First-principles data

r2SCAN+rVV10 gives a surface Pt atom (bonded to H and 9 Pt; 0.2 Å above the adsorbate-free surface's top heavy atom) beside reacted HCl (split into Cl (on Pt) and H (on Pt)) on Pt(111) (clean surface) (adsorbed at a surface density of 0.94 × 10¹⁴ per cm²) (remark: other products may be lower) a bond length d(Pt-H) of 1.54 Å, a shortest Pt–Pt bond length of 2.70 Å and a longest Pt–Pt bond length of 2.89 Å.